| crystal | space group | case | method | remark | result |
|---|---|---|---|---|---|
| LiNbIrAl | P4̄2m | (100) in-plane biaxial strain of +1.6%, no out-of-plane cell relaxation | hybrid DFT (HSE06) | - | strain energy 8.918 meV/atom; mean in-plane normal stress in the tension-positive convention 5.909 GPa |
| RbAuSe | Cmcm | under biaxial strain of +1% in the (001) plane | DFT (PBEsol) | - | strain energy 0.492 meV/atom; mean in-plane normal stress in the tension-positive convention 0.264 GPa |
| In₆N₄PAs | P3m1 | under biaxial strain of +1% in the (0001) plane | DFT (PBEsol) | doubtful | strain energy 1.777 meV/atom |
| Cs2InCl5 | P4/mmm | +0.5% uniaxial strain along [100] | PET-OMat-S (machine-learned potential) | - | strain energy 0.045 meV/atom; σ_uniaxial (tensile > 0) 0.075 GPa |
| TiNb₂Ru₄Al | R3̄m | under biaxial strain of +1% in the (0001) plane | SevenNet-0 (machine-learned potential) | - | strain energy 1.746 meV/atom; mean in-plane normal stress in the tension-positive convention 1.810 GPa |
| Cu2SnTe3 | Imm2 | +1.5% biaxial strain in the (010) plane | SevenNet-l3i5 (machine-learned potential) | - | strain energy 2.766 meV/atom; mean in-plane normal stress in the tension-positive convention 1.003 GPa |
| GaAl₅P₄As₂ | Cm | under biaxial strain of -1% in the (001) plane | GFN1-xTB (tight binding) | - | strain energy 1.616 meV/atom; mean in-plane normal stress in the tension-positive convention -1.225 GPa |
| alpha-nickel sulphide | P6₃/mmc | under biaxial strain of -0.75% in the (0001) plane | PET-OMAD-S (machine-learned potential) | - | strain energy 0.614 meV/atom; mean in-plane normal stress in the tension-positive convention -0.645 GPa |
| BaNi₂Zn₃ | Cmcm | applied [001]–[010] shear of +3.38% | PET-OMat-S (machine-learned potential) | - | strain energy 2.788 meV/atom; shear stress component 1.438 GPa |
| LuIrAl | P6̄2m | under biaxial strain of -1.2% in the (0001) plane | PET-OMAD-S (machine-learned potential) | - | strain energy 1.395 meV/atom; mean in-plane normal stress in the tension-positive convention -1.265 GPa |
| HfSe₃ (hafnium triselenide) | Cmcm | (010) in-plane biaxial strain of +1%, no out-of-plane cell relaxation | rev-vdW-DF2 | - | strain energy 1.579 meV/atom; mean in-plane normal stress in the tension-positive convention 1.223 GPa |
| La₂SbSe | Fd3̄m | under biaxial strain of +1.2% in the (001) plane | PET-MAD-S 1.6 (machine-learned potential) | - | strain energy 4.200 meV/atom; mean in-plane normal stress in the tension-positive convention 1.730 GPa |
| ordered Mo₀.₂₅W₀.₇₅Te₂ | Imm2 | under biaxial strain of +2% in the (010) plane | r2SCAN+rVV10 | - | strain energy 9.694 meV/atom; mean in-plane normal stress in the tension-positive convention 2.972 GPa |
| ordered CdBe₂Se₁.₅Te₁.₅ | P3m1 | under biaxial strain of +2.4% in the (0001) plane | DFT (r2SCAN) | - | strain energy 8.530 meV/atom; mean in-plane normal stress in the tension-positive convention 2.398 GPa |
| N-Nb2O5 | C2/m | -3.6% biaxial strain in the (001) plane, other dimensions held | DFT (PBEsol) | doubtful: the cell isn't fully relaxed | strain energy 44.47 meV/atom; mean in-plane normal stress in the tension-positive convention -13.73 GPa |
| In2B4PSb5 | P3m1 | +0.75% biaxial strain in the (0001) plane | r2SCAN+rVV10 | doubtful | strain energy 1.213 meV/atom |
| Pb₄SbAsBr₂ | I4̄m2 | under biaxial strain of +3% in the (001) plane | DFT (r2SCAN) | - | strain energy 15.73 meV/atom; mean in-plane normal stress in the tension-positive convention 2.416 GPa |
| stannite copper cadmium germanium selenide | - | (100) in-plane biaxial strain of -4.5%, no out-of-plane cell relaxation | PBEsol+D3(BJ) | - | strain energy 46.09 meV/atom; mean in-plane normal stress in the tension-positive convention -7.567 GPa |
| BN (boron nitride) | P6̄m2 | uniaxially strained by +2% along [11̄00] | rev-vdW-DF2 | - | strain energy 8.927 meV/atom; σ_uniaxial (tensile > 0) 16.31 GPa |
| C₇H₆FN₃O₄S₂ | P1 | under biaxial strain of +2.4% in the (001) plane | rVV10 | - | strain energy 0.500 meV/atom; mean in-plane normal stress in the tension-positive convention 0.373 GPa |
| CsSn₂Br₅ | I4/mcm | +3% axial strain along [110] at fixed cross-section | DFT (r2SCAN) | - | strain energy 2.189 meV/atom; σ_uniaxial (tensile > 0) 0.675 GPa |
| Ba₃Y₄O₉ | R3 | under biaxial strain of +2.4% in the (0001) plane | DFT (PBEsol) | - | strain energy 13.48 meV/atom; mean in-plane normal stress in the tension-positive convention 5.470 GPa |
| TiSe (titanium(II) selenide) | Pnma | uniaxially strained by -1.6% along [001] | PET-OMat-S (machine-learned potential) | - | strain energy 1.703 meV/atom; σ_uniaxial (tensile > 0) -1.863 GPa |
| Zr2CoNiSi2 | C2/m | -1.5% uniaxial strain along [100] | PET-OMat-S (machine-learned potential) | - | strain energy 2.675 meV/atom; σ_uniaxial (tensile > 0) -3.769 GPa |